Computed values

compound  system  method  remark  energy of the segregated solute minus that of the solute on a substitutional site in bulk MoSi₂ [eV]
Sn_Si at the (112)[11̄0] symmetric tilt grain boundary in C11b MoSi₂  replacing Si at the most open boundary site, coverage of one solute atom per 0.82 nm²  DFT-r2SCAN  not checked against measurements  -0.66